{"compound": "VNbF6", "space_group": "I4/mmm", "system": "ε_biax = +1% in the (110) plane", "method": "HSE06", "net magnetic moment μ [μB/atom]": 0.0}
{"compound": "InAg2AuLa4", "space_group": "R-3m", "method": "PET-MAD-S 1.6 (machine-learned potential)", "remark": "without LO-TO splitting", "ω_max(Γ) [1/cm]": 111}
{"compound": "ZnLu2Ge2", "space_group": "Immm", "method": "r2SCAN", "calculated bandgap [eV]": 0.0}
{"compound": "GaBiSeO6", "space_group": "P312", "system": "at the lattice parameters of BiGaTeO6", "method": "DD-r2SCANH", "calculated bandgap [eV]": 3.4}
{"compound": "Au4AgPt2Ru", "space_group": "R-3m", "method": "r2SCAN", "net magnetic moment μ [μB/atom]": 0.3}
{"compound": "BaGeSi", "space_group": "P2_13", "method": "r2SCAN", "volume per atom [Å3/atom]": 27}
{"compound": "ordered YAs0.75P0.25", "space_group": "Pm-3m", "method": "PBEsol", "density [g/cm^3]": 5.445, "mean nearest-neighbour (NN) spacing [Å]": 2.856, "unit-cell parameter a [Å]": 5.713, "average distance from the Y site to its 6 nearest neighbors [Å]": 2.856}
{"compound": "AlIn2Sb3", "space_group": "Imm2", "method": "LDA", "harmonic average of the effective mass of holes over crystal directions [m₀]": 0.057}
{"compound": "Au2SnCl8", "space_group": "P-1", "method": "LMBJ", "remark": "doubtful", "CBM effective mass [m₀]": 1.06}
{"compound": "CoCrMn14", "space_group": "P4/mmm", "system": "at p = 16 GPa", "method": "r2SCAN", "(V − V0)/V0 [%]": -4.641}
{"compound": "Al4Pt2WTi", "space_group": "Pmm2", "system": "ε_biax = -2% in the (001) plane", "method": "optB88-vdW", "calculated bandgap [eV]": 0.0}
{"compound": "GaIn2LiI4", "space_group": "P2/m", "method": "PBEsol", "CBM effective mass [m₀]": 0.23}
{"compound": "Al4PtSi", "space_group": "P4/mmm", "method": "PET-OMat-S (machine-learned potential)", "elastic stiffness constant C44 [GPa]": 52.44, "Poisson's ratio from the Hill-averaged bulk and shear moduli": 0.320, "longitudinal wave speed cL in a polycrystal [km s⁻¹]": 5.222, "transverse acoustic velocity vT in polycrystalline form [km s⁻¹]": 2.689, "Debye temperature from elastic constants [K]": 344.2}
{"compound": "C10H10Cl2CdN6O2", "space_group": "P-1", "method": "evGW0@PBEsol", "calculated Eg (direct) [eV]": 5.483}
{"compound": "PbScIO6", "space_group": "P312", "method": "TASK", "harmonic average of the effective mass of holes over crystal directions [m₀]": 0.694}
{"compound": "Sr2OTe", "space_group": "P4/nmm", "method": "B3LYP", "calculated bandgap [eV]": 3.3}